Formula & Symmetry & Functional & Result \\
\hline
MnSnO4 & I41md & r²SCAN+U & electron occupation of the 3d subshell per manganese atom 4.7; Mn 3d-band center vs. VBM (occupied states) -4.20 eV; electron occupation of the 5s subshell per tin atom 0.6; Sn 5s-band center vs. VBM (occupied states) -6.85 eV; electron occupation of the 5p subshell per tin atom 0.8; Sn 5p-band center vs. VBM (occupied states) -4.38 eV \\
Ca2TeAt2 & P-3m1, trigonal & r²SCAN+rVV10 & energy offset between the first and second valence bands 0.00 eV \\
C6H17Cl3GeO2P2 & P-1 & r²SCAN+rVV10 & electron occupation of the 3p subshell per chlorine atom 5.5; Cl 3p-band center vs. VBM (occupied states) -2.17 eV \\
Cs2CaCu3F12 & R-3m, rhombohedral & r²SCAN & magnitude of e²qQ/h at the Ca site 2.38 MHz; highest Ca NQR frequency 0.509 MHz; principal component of the electric field gradient at the copper site -8.71 ×10²¹ V/m²; EFG asymmetry (Cu) 0.10; magnitude of e²qQ/h at the Cu site 46.3 MHz; highest Cu NQR frequency 23.2 MHz \\